DFT results

## ScSi3 in Cmcm
r²SCAN results
Vzz(Sc): -0.77 ×10²¹ V/m²
ηQ(Sc): 0.34
Sc NQCC (absolute value): 4.09 MHz
maximum scandium nuclear quadrupole resonance (NQR) frequency: 0.867 MHz

## Sr2PdSi in R3m
r2SCAN+rVV10 results
Vzz(Pd): 11.4 ×10²¹ V/m²
ηQ(Pd): 0.00
Pd NQCC (absolute value): 182 MHz
maximum palladium nuclear quadrupole resonance (NQR) frequency: 54.6 MHz
Vzz(Si): 0.81 ×10²¹ V/m²
ηQ(Si): 0.00

## RaSrTe2 in R-3m
r2SCAN+rVV10 results
Vzz(Ra): -4.64 ×10²¹ V/m²
ηQ(Ra): 0.00
Vzz(Sr): 0.75 ×10²¹ V/m²
ηQ(Sr): 0.00
Sr NQCC (absolute value): 5.56 MHz
maximum strontium nuclear quadrupole resonance (NQR) frequency: 0.927 MHz

## švenekite (CaH4As2O8)
r²SCAN results
Vzz(Ca): -2.56 ×10²¹ V/m²
ηQ(Ca): 0.43
Ca NQCC (absolute value): 2.53 MHz
maximum calcium nuclear quadrupole resonance (NQR) frequency: 0.532 MHz

## AgV2S4 in P3m1
r2SCAN+rVV10 results
Vzz(Ag): -11.0 ×10²¹ V/m²
ηQ(Ag): 0.17

## TiVCrMn in P4mm
r²SCAN results
Vzz(Mn): -1.50 ×10²¹ V/m²
ηQ(Mn): 0.00
Mn NQCC (absolute value): 12.0 MHz
maximum manganese nuclear quadrupole resonance (NQR) frequency: 3.60 MHz

## Ba6PtAu2S in R3
r²SCAN results
Vzz(S): -0.33 ×10²¹ V/m²
ηQ(S): 0.00
S NQCC (absolute value): 0.560 MHz
maximum sulfur nuclear quadrupole resonance (NQR) frequency: 0.280 MHz

## LaPd4Ag in F-43m
r²SCAN results
Vzz(La): 0.00 ×10²¹ V/m²
Vzz(Pd): -6.84 ×10²¹ V/m²
ηQ(Pd): 0.00
Pd NQCC (absolute value): 109 MHz
maximum palladium nuclear quadrupole resonance (NQR) frequency: 32.7 MHz
Vzz(Ag): 0.00 ×10²¹ V/m²